Simulation summary

NEt3 adsorbed on TiN(111), with a full layer of NH in the places of the next N, coverage 1.08 per nm², intact / rev-vdW-DF2 (remark: not checked against measurements; an idealized termination) / electronic adsorption energy ΔE_ads, exothermic negative -0.51 eV
H₂O on an unpassivated Si(100) wafer surface, p(2×2) with buckled dimers, adsorbed without dissociation, 0.85/nm² / r2SCAN+rVV10 in VASP (remark: this method missed its lab check) / electronic adsorption energy ΔE_ads, exothermic negative -0.95 eV
H₂Se on F-terminated monoclinic HfO₂(1̄11), 18.3 F per nm², adsorbed without dissociation, 0.76/nm² / RPBE-D3//r2SCAN+rVV10 (remark: not checked against measurements; the surface is metastable, as it has a lower form; a bond of the surface opens) / electronic adsorption energy ΔE_ads, exothermic negative -0.38 eV
MoCl₄ adsorbed on Mo(110) with an B precoverage of 23.2 nm⁻², surface cell area 1.12 nm² / r2SCAN+rVV10//rev-vdW-DF2 (remark: the same calculation in rev-vdW-DF2 missed its lab check on clean surfaces; an adsorbed state may be short-lived) / adsorbate binding energy (negative = attractive) -3.65 eV
W(CO)₆ on partially silylated alpha-cristobalite SiO₂(101) with 2.4 OSiMe3 and 2.4 OH per nm², adsorbed without dissociation, 0.61/nm² / RPBE-D3//r2SCAN+rVV10 (remark: not checked against measurements; one of several forms of this termination) / electronic adsorption energy ΔE_ads, exothermic negative -0.52 eV
HNMe2 adsorbed on θ-TaN(0001), with a full layer of NH in the places of the next N, adsorbed without dissociation, 1.12/nm² / rev-vdW-DF2 (remark: not checked against measurements; an idealized termination) / electronic adsorption energy ΔE_ads, exothermic negative -0.35 eV
InEt3 adsorbed on bare wurtzite ZnO(10-10), coverage 0.75 per nm², intact / r2SCAN+rVV10 (remark: not checked against measurements; partly dissociated, with a bond stretched by over 18%; at best metastable, as a reacted form is lower in r2SCAN+rVV10) / electronic adsorption energy ΔE_ads, exothermic negative -2.33 eV
GaMe3 adsorbed on bare β-Ga2O3(010), adsorbed without dissociation, 0.73/nm² / RPBE-D3//r2SCAN+rVV10 (remark: not checked against measurements; the surface is metastable, as it has a lower form; at best metastable, as a reacted form is lower in r2SCAN+rVV10) / electronic adsorption energy ΔE_ads, exothermic negative -0.87 eV
Si(OEt)4 adsorbed on Si0.5Ge0.5(100)-(2×1), with one Cl on each dimer atom, adsorbed without dissociation, 0.82/nm² / HSE06-D3//r2SCAN+rVV10 (remark: not checked against measurements; one random arrangement of the alloy) / electronic adsorption energy ΔE_ads, exothermic negative -0.64 eV
HCl on hydroxylated α-Al₂O₃(0001) (5.1 terminal OH, 5.1 bridging OH per nm²), adsorbed without dissociation, 0.73/nm² / r2SCAN+rVV10 (remark: not checked against measurements; at best metastable, as a reacted form is lower in r2SCAN+rVV10) / electronic adsorption energy ΔE_ads, exothermic negative -0.23 eV
Hf(NEt2)4 adsorbed on β-Si3N4(0001) with 6.0 F and 6.0 NH per nm², adsorbed without dissociation, 0.67/nm² / RPBE-D3//r2SCAN+rVV10 (remark: not checked against measurements) / electronic adsorption energy ΔE_ads, exothermic negative -0.80 eV
H2O2 adsorbed on a free sheet of graphene, coverage 0.77 per nm², intact / RPBE-D3//r2SCAN+rVV10 / electronic adsorption energy ΔE_ads, exothermic negative -0.18 eV
NO on Al/Ir-terminated IrAl(110) / r2SCAN+rVV10//rev-vdW-DF2 (remark: the same calculation in rev-vdW-DF2 missed its lab check) / adsorbate binding energy (negative = attractive) -2.02 eV / formation energy E_f with respect to gaseous NH₃, H₂O and H₂ 2.43 eV
Zr(NEtMe)4 adsorbed on bare CoSi2(111), ending in a Si-Co-Si trilayer, adsorbed without dissociation, 0.91/nm² / vdW-DF2 (remark: not checked against measurements) / electronic adsorption energy ΔE_ads, exothermic negative -1.33 eV
atomic F adsorbed on W(110), with half a layer of O in threefold hollows (2×1), 0.88 adsorbates per nm² / rev-vdW-DF2 (remark: not checked against measurements) / electronic adsorption energy ΔE_ads, exothermic negative -4.92 eV / adsorption energy relative to ½ F₂ -3.74 eV
HfCl₄ adsorbed on Pt(111)-(2×2)-O with 0.25 ML O in fcc hollows, adsorbed without dissociation, 0.94/nm² / r2SCAN+rVV10 (remark: not checked against measurements; a bond of the surface opens) / electronic adsorption energy ΔE_ads, exothermic negative -2.08 eV
GaMe3 adsorbed on bare anatase TiO2(101), adsorbed without dissociation, 0.86/nm² / HSE06-D3//r2SCAN+rVV10 (remark: not checked against measurements) / electronic adsorption energy ΔE_ads, exothermic negative -1.21 eV
atomic H adsorbed on Ge(110), with one H on each top Ge atom, 0.74 adsorbates per nm² / ωB97M-V//r2SCAN+rVV10 (remark: not checked against measurements; at best metastable, as a reacted form is lower in r2SCAN+rVV10; a bond of the surface opens) / electronic adsorption energy ΔE_ads, exothermic negative -0.97 eV / adsorption energy relative to ½ H₂ 1.38 eV
CH₃CH(CH₃)CH₃ on Al-terminated RuAl(100) / optB88-vdW//rev-vdW-DF2 (remark: the same calculation in rev-vdW-DF2 missed its lab check) / adsorbate binding energy (negative = attractive) -0.44 eV / E_f (vs. CH₄(g), H₂(g)) 1.46 eV
GeCl₄ over Ru(0001) partly covered by a (2×2) O adlayer of one-quarter monolayer in hcp threefold hollows, adsorbed without dissociation, 0.99/nm² / vdW-DF2 (remark: not checked against measurements; at best metastable, as a reacted form is lower in r2SCAN+rVV10) / electronic adsorption energy ΔE_ads, exothermic negative -0.65 eV
CH₄ adsorbed on Ir(111) with an I precoverage of 5.8 nm⁻², surface cell area 1.03 nm² / rev-vdW-DF2 (remark: this method missed its lab check on clean surfaces) / adsorbate binding energy (negative = attractive) -0.23 eV / adsorption energy penalty vs. the clean surface (positive = weaker binding) -0.10 eV
Ta(NtBu)(NEt2)3 adsorbed on amorphous InGaZnO4 with 6.9 OH per nm², adsorbed without dissociation, 0.43/nm² / r2SCAN+rVV10 (remark: not checked against measurements; one small patch, and a learned potential made the glass; the surface is metastable, as it has a lower form; a bond of the surface opens) / electronic adsorption energy ΔE_ads, exothermic negative -1.70 eV
SiI₃CH₂CHCH₂ on Si-terminated NiSi₂(111) / RPBE//rev-vdW-DF2 (remark: the same calculation in rev-vdW-DF2 missed its lab check) / adsorbate binding energy (negative = attractive) 0.11 eV / E_form using CH₄, SiH₄, HI and H₂ gases as references 1.60 eV
O₃ adsorbate on Rh(111) precovered with ethylcyclopentadienyl at an areal density of 1.9 nm⁻², surface cell area 1.57 nm² / RPBE//rev-vdW-DF2 (remark: the same calculation in rev-vdW-DF2 missed its lab check on clean surfaces; includes a transfer of charge that depends on the cell, and is probably overstated; an adsorbed state may be short-lived; only a state on top of the layer, and a chemisorbed one may have been missed; it may split as it lands) / adsorbate binding energy (negative = attractive) -0.43 eV